La5GdN6 in P1, No. 1 by r2SCAN meta-GGA => on-site magnetic moment m_Gd 6.89 μB
ZrTiRh2 in Cmcm by r2SCAN meta-GGA => σ_abs/V for a small spherical nanoparticle in water at λ = 400–700 nm 10 μm²/μm³, σ_abs/V for a small spherical nanoparticle in water at λ = 700–1350 nm 4.4 μm²/μm³